DFT results

GFN1-xTB (tight binding) gives a neutral S vacancy in 1T-TiS$_{2}$ (P-3m1) (27-atom supercell at +3% (0001) epitaxial strain) (remark: doubtful: it relaxed to a cell whose proportions differ from the given one's by over 8%) a mean density of states in a window of roughly ±0.4 eV centred on E$_{F}$ of 0.642 states/eV per atom.
PBE+D3(BJ) predicts that Ta2Mo2S7Te (Cm) (remark: doubtful) has a mean density of states in a window of roughly ±0.4 eV centred on E$_{F}$ of 0.422 states/eV per atom.